crystal & symmetry & system & method & computed band gap [eV] \\
\hline
Sn$_2$NiF$_6$ & P$\bar{3}$ & nanosheet, 2-layer & hybrid DFT (HSE06) & 4.75 \\
SrPdSi$_3$ & Fmm2 & - & DFT (PBEsol) & 0.00 \\
Zr$_2$AuAg(100) & I4/mmm & t$_{film}$ = 8.5 Å & HISS & 0.00 \\
LaY$_4$As$_5$(100) & C2/m & t$_{film}$ = 11.9 Å & DFT (r2SCAN) & 0.16 \\
Ca2AgCu2 & C2/c & (010) surface, 11.1 Å film & HSEsol & 0.00 \\
Y$_2$Ga$_3$Al$_3$(10$\bar{1}$1) & R$\bar{3}$m & t$_{film}$ = 10.4 Å & hybrid DFT (HSE06) & 0.00 \\
BaPdO$_3$ & P6$_3$mc & - & DFT (r2SCAN) & 1.90 \\
Mg$_4$Pd$_6$BiSb & C2/m & - & DFT-LDA & 0.00 \\
Zr$_3$ScCo$_8$Al$_4$ & Pm$\bar{3}$m & - & HSE12s & 0.00 \\
Hf$_3$NbC$_2$Si$_2$(11$\bar{2}$0) & P3m1 & t$_{film}$ = 8.0 Å & TM & 0.00 \\
Ti5In2Sb & I4/mmm & (100) surface, 8.3 Å film & HSE12s & 0.00 \\
ZrTiAs$_2$(11$\bar{2}$0) & P$\bar{3}$m1 & t$_{film}$ = 7.4 Å & hybrid DFT (HSE06) & 0.00 \\
Cs2Pt2NiSe4 & Fmmm & (110) surface, 11.3 Å film & HLE16 & 0.00 \\
GaAl$_2$As$_3$ & Cmc2$_1$ & - & HSEsol & 1.94 \\
Ce$_2$Ni$_2$Al$_3$Si$_5$ & Cm & - & hybrid DFT (HSE06) & 0.00 \\
TaNbSi$_2$P$_2$ & P4mm & - & r2SCAN+SOC & 0.00 \\